crystal, space group, system, method, remark, result
tetragonal Ir6SiGe, "I-42m, no. 121", -, LDA, doubtful: it includes the strain energy of another functional's geometry, "energy of mixing ΔE_mix (reference states: Ir3Si and Ir3Ge, both in space group I4/mcm) 3.141 meV atom⁻¹"
rhombohedral HAlO2, "R3m, no. 160", -, HSE06, -, computed minimum direct band gap 8.036 eV
rhombohedral V2Nb2C3, "R3m, no. 160", -, PBEsol, -, electronic density of states near the Fermi level (within about 0.2 eV) 0.589 states/eV per atom
IrPd, P-6m2, -, RPA@r2SCAN, doubtful: it includes the strain energy of another functional's geometry, E_form 0.15 eV/atom
rhombohedral AlInMg3S6, "R3m, no. 160", -, AK13, -, computed minimum direct band gap 1.012 eV
tetragonal HgNa2SiS4, "I-42m, no. 121", "-4.5% strain along [110], no Poisson relaxation", PET-OMAD-S (machine-learned potential), -, lowest zone-centre optic mode frequency (negative when imaginary) 17.28 cm^-1
orthorhombic IrTi, "Cmmm, no. 65", -, LDA, -, electronic density of states near the Fermi level (within about 0.2 eV) 0.798 states/eV per atom; average Fermi velocity 3.591 10⁵ m/s
tetragonal HgCd4SeTe4, "I-4, no. 82", uniaxial strain ∥ [110]: +1.2%, Stillinger-Weber (force field), -, strain-induced change in total energy 0.741 meV atom⁻¹; uniaxial stress (tension positive) 0.612 GPa
rhombohedral Cd5SSeTe3, "R3m, no. 160", uniaxial strain ∥ [0001]: +0.8%, r2SCAN+rVV10, -, computed minimum direct band gap 0.496 eV
orthorhombic VBaN3, "Cmcm, no. 63", at p = 16 GPa, N12, -, cell volume per atom 13.3 Å³ per atom
NaGaAs, C2/m, +3.38% shear strain between [001] and [010], PBEsol+D3, without LO-TO splitting, maximum zone-center phonon frequency (no LO-TO splitting) 274 cm^-1
trigonal ThNa2Br6, "P-31m, no. 162", -, MACE-MPA-0+D3(BJ) (machine-learned potential), without LO-TO splitting, maximum zone-center phonon frequency (no LO-TO splitting) 192 cm^-1